Calculated properties

Ag3SiTe3 (P-3) / r²SCAN+rVV10 / incompressibility: 24 GPa